Simulation summary

At the PBEsol level, a (10-10)-oriented surface of intermetallic Ca3Mg3In2 [P-62m] (13.9 Å slab) shows a surface formation energy of 0.86 J/m². At the optB88-vdW level, a (100)-oriented surface of SrFeB (strontium iron boride) [P4/nmm] (7.4 Å slab) (remark: doubtful: it includes the strain energy of another functional's geometry) shows a surface formation energy of 1.51 J/m². At the HSE06 level, a neutral Cr vacancy defect (14-fold site) in intermetallic Mo4Cr5 [I4/mmm] (27-atom supercell, Mo-rich conditions) (remark: doubtful: it includes the strain energy of another functional's geometry) shows an energy of formation of 3.38 eV. At the HSE06 level, ordered Ga0.5In0.5P0.75As0.25 [Cmm2] (remark: doubtful: the result may have an error that comes from the set-up or the analysis) shows a bulk elastic modulus of 79 GPa. At the HISS level, a two-dimensional (2D) nanosheet of W2SnS5Te [Cm] (1 layer thick) (remark: doubtful) shows a CBM depth below vacuum of 5.33 eV. According to optB88-vdW, the (110) surface of RhAuGa3 [C2/m] (13.1 Å film) (remark: doubtful: it includes the strain energy of another functional's geometry) has a surface formation energy of 0.76 J/m². At the r2SCAN level, neutral Co on the Si site in TiCoSi (titanium cobalt silicide) [P4/nmm] (calculated in a cell of 24 atoms) shows an average outward breathing displacement of the defect's nearest neighbours of -0.039 Å and a largest host-atom relaxation distance of 0.165 Å. At the HSE06 level, FeOs3In12 [Amm2] shows a median photon energy hν for optical transitions of 3.482 eV. According to PBEsol, a neutral Mn vacancy defect in CrMnRuSb (chromium manganese ruthenium antimonide) [F-43m] (32-atom supercell, elemental reference states) (remark: doubtful) has an energy of formation of 0.90 eV. According to optB86b-vdW, a (101)-oriented slab of intermetallic MnFe2Al3 (~8 Å thick ({310} of the parent cubic lattice), outermost Al replaced by In) has a magnetic moment per atom of 0.81 μ_B/atom. At the WC level, a (010)-oriented surface of intermetallic Au3GaSn [P21/m] (8.4 Å slab) shows an electron work function of 4.55 eV. At the PBEsol level, a neutral Ta-on-Nb antisite (site 2 of 7) in TaNb15 [Cmmm] (32-atom cell) shows a DOS within ~0.4 eV of EF of 1.396 states/eV per atom. At the PET-OMat-S (machine-learned potential) level, intermetallic TiV5Co5Ir [Cm] shows a Hill-averaged shear modulus GH of 42.57 GPa, a modulus of elasticity (Hill average) of 118.7 GPa, a highest Γ-point phonon frequency of the simulation cell of 296.7 1/cm, an enthalpy of mixing ΔH_mix from the Immm end members Ti6Co5Ir and V6Co5Ir of 8.300 meV atom⁻¹, a Hill-averaged Poisson ratio of 0.394 and a vL (polycrystal) of 5.321 km/s. According to PBEsol, a (110)-oriented surface of body-centered tetragonal gallium (9.9 Å slab) has a DOS within ~0.2 eV of EF of 0.442 states/eV per atom. At the r2SCAN level, a (110)-oriented surface of intermetallic Mg3VRh4 [P4/mmm] (6.5 Å slab) (remark: doubtful) shows a magnetic moment per atom of 0.09 μ_B/atom. According to PBEsol, a neutral Ga vacancy defect (site 2 of 3) in intermetallic ZnGa8Al2 [P4/mmm] (calculated in a cell of 33 atoms) has a DOS within ~0.4 eV of EF of 0.388 states/eV per atom. According to HSE06, substitutional Bi on the Mg site in ordered Mg0.25Cd0.25Zn0.5O [P-42m] (sublattice concentration 1/4) has a substitution energy E_sub of 5.30 eV. According to r2SCAN, a neutral Sn vacancy defect in intermetallic YNbSn [P4/nmm] (calculated in a cell of 24 atoms) has an average outward breathing displacement of the defect's nearest neighbours of -0.058 Å and a largest host-atom relaxation distance of 0.109 Å. According to PBEsol, substitutional Ga on the B site (6-fold site) in Ru2B3 (ruthenium boride) [P63/mmc] (sublattice concentration 1/24) has a substitution energy E_sub of 2.19 eV. According to r2SCAN, LaPtGe3 [P2/m] has a lattice parameter along the a axis of 4.358 Å, a cell parameter along the b axis of 4.302 Å, a c-axis length of 11.43 Å and an angle β between the conventional lattice vectors a and c of 100.7 degrees. At the r2SCAN level, a (110)-oriented slab of intermetallic Ru2Rh2NiAl5 (ca. 8 Å thick, outermost ruthenium exchanged for platinum) shows an electron work function of 4.95 eV. According to r2SCAN, substitutional P on the O site (next to 1 Cu) in Ba2CuO3 (barium copper oxide) [Immm] (sublattice concentration 1/15) has a lattice parameter along the a axis of 3.866 Å, a cell parameter along the b axis of 4.232 Å, a c-axis length of 13.12 Å, a mean dopant–nearest-neighbour distance of 2.182 Å and an atomic volume change ΔΩ/Ω0 of 5.138 %. According to HSE06+D3, a two-dimensional (2D) nanosheet of La2GeI2 [R-3m] (thickness of 2 layers) has a CBM effective mass of 0.27 m_e. According to PET-OMat-S (machine-learned potential), a (100)-oriented surface of intermetallic Rh5Pt2 [I4/mmm] (6.7 Å slab) has a surface formation energy of 2.22 J/m². At the r2SCAN level, a (100)-oriented surface of intermetallic Ag5Sn [Cmmm] (6.3 Å slab) shows a nearest-neighbor distance averaged over all atoms of 2.871 Å, a vertical distance between the film's topmost and bottommost nuclei of 4.459 Å and a min. internuclear distance of 2.820 Å. At the MACE-MPA-0 (machine-learned potential) level, the (11-20) surface of BaPdCuGa [R3m] (8.7 Å film) shows a surface formation energy of 0.68 J/m². According to PBEsol+DMFT, a (001)-oriented surface of RuBiO4 (ruthenium bismuth oxide) [P21/c] (7.3 Å slab) has a maximum long-time d-shell magnetic moment in the paramagnetic phase of 0.645 μ_B and a largest instantaneous d-shell magnetic moment of 1.803 μ_B. According to PBEsol, ordered MgS0.2Te0.2Se0.6 [Cm] has a hole effective mass mh* harmonically averaged over directions of 0.547 m_e and an enthalpy of mixing ΔH_mix from the Imm2 end members Mg5SSe4 and Mg5STe4 of 6.476 meV atom⁻¹. At the HSE06 level, intermetallic Fe4RhPd4 [I4/mmm] shows a magnetic moment per atom of 1.76 μ_B/atom. At the r2SCAN level, intermetallic FePtCo2Mn8 [Pm] shows a magnetic moment per atom of 3.10 μ_B/atom. At the SOGGA level, a neutral Se vacancy defect in CuMnSeTe [Cm] (calculated in a cell of 32 atoms) shows a DOS within ~0.4 eV of EF of 0.543 states/eV per atom, a spin polarization P close to the Fermi level of 0.85 %, a total spin magnetic moment of the cell of 0.549 μ_B and a maximum site-projected spin moment of 4.079 μ_B. According to PBEsol, a neutral F vacancy defect (site 3 of 3) in Cs3CuF6 (cesium copper fluoride) [P-1] (30-atom supercell, elemental reference states) has an energy of formation of 2.00 eV.